Task: estimate the transition-state theory on HSE06-D3(BJ)//r²SCAN+rVV10 result for the reaction O-H* + HfCp(NMe2)3 → O-Hf(C5H5)(NMe2)2* + HNMe2 (HfCp(NMe2)3 = (cyclopentadienyl)tris(dimethylamido)hafnium) at a full inhibitor layer of octylphosphonic acid (bound by OctPO3H2 + OH* → PC8H17O3* + H* + H2O; 5.0 per nm²), less one molecule per cell, on amorphous HfO2 with 6.7 OH per nm² (1.19 nm² cell, gas at 10 Pa) (remark: not checked against measurements; from a constrained structure, not a true saddle; one patch of a glass that a learned potential made; the reference layer relaxed to a lower form; with estimated vibrations).
Answer: log10 of the rate constant of the reaction from the adsorbed state in s⁻¹ (250 °C) -65.8